DFT results

Crystal, Space group, Method, Result
Ba2Rh5Ge4, No. 69, AM05, DOS within ~0.4 eV of EF 0.427 states/eV per atom
SrAu3Si2, No. 12, PET-OMat-S (machine-learned potential), formation energy -0.42 eV/atom